HSE06 run on Cu₂SO₃ (P2₁/c, monoclinic), under biaxial strain of +0.8% in the (010) plane finished: calculated direct gap E_g,dir = 3.472 eV, median energy of optical transitions = 8.491 eV
Hartree-Fock run on Pt₂SnSe₆ (C2/m, monoclinic) finished: calculated direct gap E_g,dir = 6.678 eV